Calculated properties

1. Li₃MgRu₄Zn₄ (Cm, No. 8): PET-OMat-S (machine-learned potential) K_0 112 GPa
2. Zr₂V₂C₃ (R3m, No. 160): PET-OMAD-S (machine-learned potential) elastic stiffness c44 23.30 GPa, Hill-averaged Poisson ratio 0.359, longitudinal wave speed c_L in a polycrystal 6.380 km/s, transverse acoustic velocity v_T in polycrystalline form 2.996 km/s, elastic-constant Debye temperature T_D 439.6 K
3. TiNbPd₈ (P4/m, No. 83), at 4 GPa: r²SCAN cell volume per atom 15 Å^3/atom
4. carbon dioxide (P4₂/mnm, No. 136): HSE06 (remark: doubtful: it includes the strain energy of another functional's geometry) formation energy per atom 0.2 eV atom⁻¹
5. Sr2AuP (R3m), on the lattice of Ba2AuP: PBEsol (remark: doubtful) hole effective mass m_h* harmonically averaged over directions 1.596 m_e
6. Ti₄S₂Te₃Se₃ (Pm, No. 6): HSE06 calculated electronic band gap 0.5 eV
7. Cu2BiSbS2Cl4 (Amm2): DD-r²SCANH calculated electronic band gap 1.2 eV
8. Sr3Sc4O9 (R3): rigid-ion Morse (force field) (remark: doubtful; without LO-TO splitting) top zone-centre optical mode 810 1/cm
9. Hf₂PdSi₂ (C2/m, No. 12): LDA mean density of states in a window of roughly ±0.2 eV centred on E_F 0.405 states/eV per atom
10. HgZn₆S₇ (R3m, No. 160): PET-MAD-S 1.6 (machine-learned potential) lowest zone-centre optic mode frequency (negative when imaginary) 21.72 1/cm
11. ZnGaAsS (R3m, No. 160), +0.8% biaxial strain in the (0001) plane: PBEsol cell volume per atom 21 Å^3/atom
12. iridium dinitride (Pnnm, No. 58): HSE06 mean density of states in a window of roughly ±0.2 eV centred on E_F 0.265 states/eV per atom